Computed values

LDA run on In2Ga2AlN5 (space group Imm2), (001) biaxial strain, ε = +1% finished: hole effective mass (harmonic mean over directions) = 0.274 mₑ
GGA-PBEsol run on ordered Hg0.5Zn0.5S (space group P3m1) finished: hole effective mass (harmonic mean over directions) = 0.172 mₑ, isotropic shear modulus μ (Hill approximation) = 22.32 GPa, VRH-averaged elastic modulus E = 60.22 GPa, elastic stiffness c11 = 91.07 GPa, elastic stiffness c12 = 50.78 GPa
PBEsol+D3(BJ) run on zinc silicon nitride (space group R3m) finished: hole effective mass (harmonic mean over directions) = 0.598 mₑ
vdW-DF-C09 run on alpha-LiSiNO, uniaxially strained by -3.6% along [010] finished: hole effective mass (harmonic mean over directions) = 2.101 mₑ, elastic strain energy = 6.279 meV atom⁻¹, longitudinal stress in uniaxial tension (+) or compression (−) = -5.585 GPa